Computed values

Q: What does DEVSIM, from AMSET on HSE06's bands give for orthorhombic CuHgSI [Pna2<sub>1</sub>, No. 33]?
A: The n-channel I<sub>ON</sub> is 495 μA/μm.

Q: What does a transistor's simulation (drift-diffusion, with an input set by hand) give for rhombohedral UO<sub>2</sub>F<sub>2</sub> [R-3m, No. 166] (carriers: electrons, level: amset-hse06, length: 12, thickness: 3, oxide: 0.7, gates: 2, supply: 0.6, off: -8, mobility: 1.22) (remark: with a chosen input)?
A: The n-channel I<sub>ON</sub> is 38.1 μA/μm, the n-FET subthreshold swing is 71 mV per decade and the n-MOSFET drain-induced barrier lowering is 43 mV/V.